crystal & system & theory & remark & result \\
\hline
Au3 cluster on Cu(111) & most favorable adsorption geometry found, cluster unreacted with the surface & RPBE & the same calculation in r2SCAN+rVV10 missed its lab check & binding energy per atom against isolated adatoms (positive if bound) 0.03 eV; energy to detach one atom as an isolated adatom 0.14 eV; energy per atom relative to the bulk metal -0.03 eV; binding energy per atom against free atoms (positive if bound) 2.48 eV \\
4-atom platinum nucleus on the clean α-Al2O3(0001) surface & most favorable adsorption geometry found, cluster unreacted with the surface & HSE06+D3(BJ)//r2SCAN+rVV10 & the same calculation in r2SCAN+rVV10 missed its lab check; the flat form isn't level & binding energy per atom against isolated adatoms (positive if bound) 1.49 eV; binding energy per atom against free atoms (positive if bound) 3.73 eV; energy to split into adsorbed clusters of 2 and 2 atoms 2.96 eV \\